r2SCAN gives rhombohedral germanium telluride ((0001) biaxial strain, ε = +1%) (remark: doubtful: two programs disagree under PBEsol) a lattice thermal conductivity at room temperature, averaged over x, y and z of 2.943 W/(m K), a lattice contribution to the thermal conductivity normal to the c axis at room temperature of 3.607 W/(m K) and a Tr(κL)/3 at room temperature with zero isotopic mass variance of 3.018 W/(m K). In the lab, GeTe (rhombohedral, R3m) shows a thermal conductivity of 8 W/(m K) (300 K, total, p-type with high carrier concentration). In the lab, unstrained GeTe (R3m) shows a thermal conductivity of 4.4 W/(m K).